Calculated properties

Pd9Au2Zn (P4/mmm, tetragonal) / HSE06 hybrid DFT / D(E) averaged from about 0.4 eV below to about 0.4 eV above E_F: 0.723 states/eV per atom
KLaFe2O6 (P4/mmm, tetragonal), neutral La vacancy (VLa), periodic cell with 40 atoms / MS1 / D(E) averaged from about 0.4 eV below to about 0.4 eV above E_F: 0.244 states/eV per atom / spin polarization around the Fermi energy: -17.55 % / maximum local spin moment: 3.081 μB
YSc2WHf3N8 (C2/m, monoclinic) / vdW-DF-C09 / D(E) averaged from about 0.4 eV below to about 0.4 eV above E_F: 0.295 states/eV per atom
PdRhSe3 (R-3), Nb substituting for Rh, 1 in 6 / r2SCAN-L / D(E) averaged from about 0.4 eV below to about 0.4 eV above E_F: 0.570 states/eV per atom
BaMn2As2O (P4/mmm, tetragonal), neutral H interstitial defect (H_i), periodic cell with 24 atoms / HSE06 hybrid DFT / D(E) averaged from about 0.4 eV below to about 0.4 eV above E_F: 0.288 states/eV per atom / spin polarization around the Fermi energy: 9.02 % / net spin magnetic moment per cell: 0.323 μB / maximum local spin moment: 3.862 μB
V6RhCu (Pm-3, cubic), neutral C interstitial defect (C_i), periodic cell with 32 atoms / HSE06 hybrid DFT / D(E) averaged from about 0.4 eV below to about 0.4 eV above E_F: 0.701 states/eV per atom
Sr10Si10O (C2/m), neutral Si vacancy (6-fold site), 42-atom cell / r2SCAN meta-GGA / D(E) averaged from about 0.4 eV below to about 0.4 eV above E_F: 0.279 states/eV per atom
Nb3Au2 (I4/mmm, tetragonal), Au-site Ga (GaAu), site fraction 1/10 / r2SCAN+SOC / D(E) averaged from about 0.4 eV below to about 0.4 eV above E_F: 0.581 states/eV per atom
D022 NbAl3 (I4/mmm, tetragonal), Nb-site Rh (RhNb), site fraction 1/9 / AM05 / D(E) averaged from about 0.4 eV below to about 0.4 eV above E_F: 0.200 states/eV per atom
CaY2Cu6 (P6/mmm, hexagonal), neutral Cu vacancy (VCu), periodic cell with 27 atoms / DFT (PBEsol) / D(E) averaged from about 0.4 eV below to about 0.4 eV above E_F: 0.578 states/eV per atom
V (Im-3m), Ag substituting for V, 1 in 54 / r2SCAN meta-GGA / D(E) averaged from about 0.4 eV below to about 0.4 eV above E_F: 1.485 states/eV per atom
MoPt5Cu4 (P4/mmm, tetragonal), Pt-site Pd (PdPt) (site 2 of 3), 10% Pd doping / r2SCAN+SOC / D(E) averaged from about 0.4 eV below to about 0.4 eV above E_F: 0.801 states/eV per atom
2Ha-TaSe2, Ta-site Gd (GdTa), site fraction 1/8 / SCAN+rVV10 / D(E) averaged from about 0.4 eV below to about 0.4 eV above E_F: 0.467 states/eV per atom / spin polarization around the Fermi energy: 4.55 % / net spin magnetic moment per cell: 7.014 μB / maximum local spin moment: 6.883 μB
InGaAl2Sb4 (P-42m, tetragonal), neutral Sb vacancy (VSb), periodic cell with 32 atoms / DFT (PBEsol) / D(E) averaged from about 0.4 eV below to about 0.4 eV above E_F: 0.385 states/eV per atom
Cu3Au-type Pt3Sn, Pt-site Au (AuPt), 16.7% Au doping / HSE06 hybrid DFT / D(E) averaged from about 0.4 eV below to about 0.4 eV above E_F: 0.319 states/eV per atom
Hf3Zr3MnSn2 (P-62m, hexagonal) / HSE06 hybrid DFT / D(E) averaged from about 0.4 eV below to about 0.4 eV above E_F: 0.697 states/eV per atom
Zr3RuLi2 (P4/mmm, tetragonal) / r2SCAN+SOC / D(E) averaged from about 0.4 eV below to about 0.4 eV above E_F: 0.944 states/eV per atom
SnSi3 (P3m1), neutral Sn vacancy (site 2 of 3), 36-atom cell / HSE12 / D(E) averaged from about 0.4 eV below to about 0.4 eV above E_F: 0.154 states/eV per atom
Fe3Co7 (P-6m2, hexagonal) / r2SCAN-L / D(E) averaged from about 0.4 eV below to about 0.4 eV above E_F: 1.040 states/eV per atom / spin polarization around the Fermi energy: -68.29 % / maximum local spin moment: 2.548 μB
Zr2WMoS8 (Pm, monoclinic) / GFN1-xTB (tight binding) (remark: doubtful: it relaxed to a cell whose proportions differ from the given one's by over 8%) / D(E) averaged from about 0.4 eV below to about 0.4 eV above E_F: 0.559 states/eV per atom
hexagonal Mn3Ge (P63/mmc, hexagonal), Ge-site W (WGe), site fraction 1/6 / HSE12s / D(E) averaged from about 0.4 eV below to about 0.4 eV above E_F: 0.429 states/eV per atom / spin polarization around the Fermi energy: -40.02 % / net spin magnetic moment per cell: 70.74 μB / maximum local spin moment: 4.144 μB
TaVFe4 (F-43m, cubic) / r2SCAN+rVV10 / D(E) averaged from about 0.4 eV below to about 0.4 eV above E_F: 0.760 states/eV per atom / spin polarization around the Fermi energy: 43.71 % / maximum local spin moment: 2.390 μB
CrSb3Se8 (R-3m, rhombohedral) / vdW-DF-C09 / D(E) averaged from about 0.4 eV below to about 0.4 eV above E_F: 0.328 states/eV per atom / spin polarization around the Fermi energy: -1.90 % / maximum local spin moment: 2.470 μB
BaCaCuAl (R3m, rhombohedral), Al-site In (InAl), site fraction 1/7 / DFT-LDA / D(E) averaged from about 0.4 eV below to about 0.4 eV above E_F: 0.858 states/eV per atom
Ca5AuSi2 (Fmmm, orthorhombic), Ca-site Na (NaCa) (site 2 of 3), site fraction 1/20 / MS-B86bl / D(E) averaged from about 0.4 eV below to about 0.4 eV above E_F: 0.536 states/eV per atom
BaIrPtGa2 (P4/nmm, tetragonal), neutral Ga antisite on the Ir site (GaIr), periodic cell with 30 atoms / HSEsol / D(E) averaged from about 0.4 eV below to about 0.4 eV above E_F: 0.396 states/eV per atom
Y3AuAl3Si2 (P31m, trigonal), neutral Al vacancy (VAl), periodic cell with 54 atoms / r2SCAN meta-GGA / D(E) averaged from about 0.4 eV below to about 0.4 eV above E_F: 0.406 states/eV per atom
La3AuGa3Ge2 (P31m, trigonal), Au-site Zn (ZnAu), site fraction 1/6 / DFT (PBEsol) / D(E) averaged from about 0.4 eV below to about 0.4 eV above E_F: 0.460 states/eV per atom
Ta5Rh (Cmmm, orthorhombic), neutral Ta vacancy (VTa) (next to 8 Ta), periodic cell with 36 atoms / DFT (PBEsol) / D(E) averaged from about 0.4 eV below to about 0.4 eV above E_F: 0.819 states/eV per atom
Cu3Au-type PtCu3, Pt-site Ti (TiPt), site fraction 1/8 / BEEF-vdW / D(E) averaged from about 0.4 eV below to about 0.4 eV above E_F: 0.455 states/eV per atom
BaMgZnGa2 (I-4m2) / DFT-LDA / D(E) averaged from about 0.4 eV below to about 0.4 eV above E_F: 0.481 states/eV per atom
Nb5V3C3N5 (P3m1), O substituting for C (next to 6 V), 16.7% O / HSE06 hybrid DFT / D(E) averaged from about 0.4 eV below to about 0.4 eV above E_F: 0.326 states/eV per atom